| compound | symmetry | system | method | remark | result |
|---|---|---|---|---|---|
| LiScNiPb | F-43m, No. 216 | - | r2SCAN | - | average Bader volume of Li 3.3 Å³; average Bader volume of Sc 12.3 Å³; average Bader volume of Ni 19.3 Å³; average Bader volume of Pb 30.1 Å³ |
| Au6Zn5 | Immm, No. 71 | - | r2SCAN | - | mean net atomic charge of Au from Bader analysis -0.52 e; mean net atomic charge of Zn from Bader analysis 0.63 e |
| Rb5AuO2S | P4/mmm, No. 123 | - | r²SCAN+rVV10 | - | ΔE_hull 20 meV per atom; atomisation energy per atom 3.01 eV atom⁻¹; ρ 4.11 g/cc; formation energy per atom including spin-orbit coupling -1.152 eV atom⁻¹ |
| Mg2Ag8Ga | C2/m | - | r2SCAN | - | Ag 4d electron count per atom (filled states) 9.9; centre of gravity of the occupied Ag 4d states with respect to the Fermi energy -5.10 eV; Ga 4s electron count per atom (filled states) 1.6; centre of gravity of the occupied Ga 4s states with respect to the Fermi energy -6.23 eV; Ga 4p electron count per atom (filled states) 2.7; centre of gravity of the occupied Ga 4p states with respect to the Fermi energy -3.24 eV |
| RbCoFeCl6 | C2 | - | r²SCAN+U+rVV10 | - | m_e* 28.00 m0 |
| MnTiN2 | Pnma, No. 62 | - | r2SCAN | - | formation energy from the elements -1.3 eV atom⁻¹ |
| Tm2Ge2O7 | P41212, No. 92 | - | r²SCAN shifted to the HSE06 gap | - | refractive index extrapolated to infinite wavelength 1.81; ion-clamped dielectric constant 3.29; n(589 nm) 1.84; birefringence in the long-wavelength limit 0.019; birefringence at 589 nm 0.019; V_d 54 |
| ScRu6Al5 | Immm | - | r2SCAN | - | ε″ (interband, 0.5 eV) 97; ε″ (interband, 0.75 eV) 40; ε″ (interband, 1 eV) 21; ε″ (interband, 1.25 eV) 12; ε″ (interband, 1.5 eV) 7.7; ε″ (interband, 2 eV) 5.3 |
| Fr2Cu2HfSe4 | C222, No. 21 | - | HSE06 | - | calculated minimum vertical gap between the valence and conduction bands 3.03 eV; calculated energy gap including spin-orbit interaction 2.73 eV; calculated direct gap E_g,dir with spin-orbit coupling included 3.02 eV |
| TlCuZrTe2Se | Cmcm, No. 63 | - | r²SCAN+rVV10 | - | ΔE_hull 0.0 meV per atom; atomisation energy per atom 4.16 eV atom⁻¹; ρ 7.36 g/cc; formation energy per atom including spin-orbit coupling -0.768 eV atom⁻¹ |
| Sr8Rh3IrO16 | I-4, No. 82 | 193Ir Mössbauer spectrum | r2SCAN | - | isomeric shift of iridium referred to Ir metal -0.37 mm/s |
| HoCu3Mn4O12 | Im-3 | - | r²SCAN+U | - | highest pure quadrupole resonance frequency of oxygen 1.31 MHz |
| Sc3RuGa2 | P4/mmm, No. 123 | - | r2SCAN | - | real permittivity ε′ at 633 nm 5.0; Im(ε) at 633 nm 29 |
| SrGeIrO5 | C2/c | - | HSE06 | - | calculated band-gap energy 0.0 eV |
| La3Au4Si4 | Immm, No. 71 | - | r2SCAN | - | average interband ε₂ between 800 and 2500 nm 25 |
| LaCu2Sn | Pmmn | - | r2SCAN | metallic, and in good metals electrons carry most of the heat | B/G ratio 2.42; longitudinal sound velocity 3.99 km/s; transverse wave speed c_T 2.06 km/s; average elastic wave velocity v_m 2.30 km/s; Debye temperature (Θ_D) 249 K; minimum lattice thermal conductivity κ_min 0.59 W/(m·K) |